DFT results

Formula & Space group & Method & Result \\
\hline
Sc$_{3}$Ag$_{4}$Al$_{4}$ & #71 & DFT (r2SCAN) & absorption cross section per particle volume (C$_{abs}$/V) for a small sphere immersed in water, 400 to 700 nm 21 μm²/μm³; absorption cross section per particle volume (C$_{abs}$/V) for a small sphere immersed in water, 700 to 1350 nm 5.8 μm²/μm³ \\
Ba$_{4}$AuSe$_{3}$ & #221 & r2SCAN+rVV10 & D(E$_{F}$) 0.33 per eV per atom \\
K3PaTe4 & Cmmm & r2SCAN+rVV10 & m$_{e}$* along c 3.1 mₑ \\
La$_{3}$YSb$_{2}$ & #71 & r2SCAN+rVV10 & average Bader volume of La 28.2 Å^3; average Bader volume of Y 22.4 Å^3; average Bader volume of Sb 42.2 Å^3 \\